Calculated properties

r2SCAN+U predicts that MnW3P6O24 [R3, no. 146] has an electron density of states mass of 4.6 m_e, an effective density of conduction states at 300 K of 2.5e+20 per cm³, a distance to the next conduction band of its spin of 0.00 eV, a distance to the conduction bottom of the other spin of 0.33 eV, a hole mass of 9.1 m_e and a hole density of states mass of 13 m_e.
r2SCAN+rVV10 gives tetragonal rubidium hexaiodotellurate(IV) [P4/mnc, no. 128] an electron density of states mass of 1.3 m_e, an effective density of conduction states at 300 K of 3.6e+19 per cm³, a distance to the next conduction band of 0.00 eV, a hole mass of 0.93 m_e, a hole density of states mass of 2.3 m_e and an effective density of valence states at 300 K of 8.5e+19 per cm³.
r²SCAN gives NpMg3Cs2F12 [R-3m, no. 166] an electron density of states mass of 27 m_e, an effective density of conduction states at 300 K of 3.5e+21 per cm³, a distance to the next conduction band of its spin of 0.07 eV, a hole density of states mass of 24 m_e, an effective density of valence states at 300 K of 2.9e+21 per cm³ and a distance to the next valence band of its spin of 0.17 eV.
r2SCAN+rVV10 gives C5H9NO6S [P-1, no. 2] an electron density of states mass of 6.2 m_e, an effective density of conduction states at 300 K of 3.9e+20 per cm³, a distance to the next conduction band of 0.28 eV, a hole mass of 9.7 m_e, a hole density of states mass of 6.8 m_e and an effective density of valence states at 300 K of 4.5e+20 per cm³.
r2SCAN+rVV10 gives AgCuI2 [Pmn21] an electron density of states mass of 0.19 m_e, an effective density of conduction states at 300 K of 2e+18 per cm³, a distance to the next conduction band of 1.36 eV, a hole mass of 0.98 m_e, a hole density of states mass of 2.0 m_e and an effective density of valence states at 300 K of 7.2e+19 per cm³.
r²SCAN gives YTa7O19 [P-6c2] an electron density of states mass of 8.4 m_e, an effective density of conduction states at 300 K of 6.1e+20 per cm³, a distance to the next conduction band of 0.00 eV, a hole mass of 8.6 m_e, a hole density of states mass of 11 m_e and an effective density of valence states at 300 K of 9.3e+20 per cm³.
r2SCAN+rVV10 gives C16H18O2 [Fdd2] an electron density of states mass of 9.0 m_e, an effective density of conduction states at 300 K of 6.8e+20 per cm³, a distance to the next conduction band of 0.00 eV, a hole mass of 8.2 m_e, a hole density of states mass of 6.2 m_e and an effective density of valence states at 300 K of 3.9e+20 per cm³.
r2SCAN+rVV10 predicts that Sc2PoS2 [Immm, no. 71] has an electron density of states mass of 1.0 m_e, an effective density of conduction states at 300 K of 2.7e+19 per cm³, a distance to the next conduction band of 0.46 eV, a hole mass of 0.26 m_e, a hole density of states mass of 0.35 m_e and an effective density of valence states at 300 K of 5.3e+18 per cm³.
r2SCAN+rVV10 gives Sr6As2PN [P21/c, no. 14] an electron density of states mass of 0.21 m_e, an effective density of conduction states at 300 K of 2.5e+18 per cm³, a distance to the next conduction band of 0.55 eV, a hole mass of 2.3 m_e, a hole density of states mass of 4.4 m_e and an effective density of valence states at 300 K of 2.3e+20 per cm³.
r²SCAN gives Na2CmF6 [P-3, no. 147] an electron density of states mass of 4.4 m_e, an effective density of conduction states at 300 K of 2.3e+20 per cm³, a distance to the next conduction band of its spin of 0.07 eV, a distance to the conduction bottom of the other spin of 3.07 eV, a hole mass of 8.8 m_e and a hole density of states mass of 6.3 m_e.
r2SCAN+rVV10 gives Cu2FeGeTe4 [I-42m] an electron density of states mass of 2.3 m_e, an effective density of conduction states at 300 K of 8.8e+19 per cm³, a distance to the next conduction band of its spin of 0.39 eV, a hole mass of 0.59 m_e, a hole density of states mass of 0.67 m_e and an effective density of valence states at 300 K of 1.4e+19 per cm³.
r2SCAN+rVV10 gives AgCs5O2Te [P4/mmm, no. 123] an electron density of states mass of 1.5 m_e, an effective density of conduction states at 300 K of 4.6e+19 per cm³, a distance to the next conduction band of 1.09 eV, a hole mass of 2.0 m_e, a hole density of states mass of 6.8 m_e and an effective density of valence states at 300 K of 4.5e+20 per cm³.
r²SCAN gives Sn5O10P2 [P-1, no. 2] an electron density of states mass of 1.5 m_e, an effective density of conduction states at 300 K of 4.6e+19 per cm³, a distance to the next conduction band of 0.41 eV, a hole mass of 1.8 m_e, a hole density of states mass of 2.3 m_e and an effective density of valence states at 300 K of 8.8e+19 per cm³.
r²SCAN gives Sr4N2BrCl [R-3m, no. 166] an electron density of states mass of 1.3 m_e, an effective density of conduction states at 300 K of 3.7e+19 per cm³, a distance to the next conduction band of 0.50 eV, a hole mass of 14 m_e, a hole density of states mass of 27 m_e and an effective density of valence states at 300 K of 3.5e+21 per cm³.
r²SCAN predicts that K2S2O6 [P321] has an electron density of states mass of 2.6 m_e, an effective density of conduction states at 300 K of 1e+20 per cm³, a distance to the next conduction band of 0.09 eV, a hole mass of 3.1 m_e, a hole density of states mass of 9.9 m_e and an effective density of valence states at 300 K of 7.8e+20 per cm³.
r²SCAN predicts that monoclinic BIT has an electron density of states mass of 1.8 m_e, an effective density of conduction states at 300 K of 6e+19 per cm³, a distance to the next conduction band of 0.12 eV, a hole mass of 5.1 m_e, a hole density of states mass of 6.8 m_e and an effective density of valence states at 300 K of 4.4e+20 per cm³.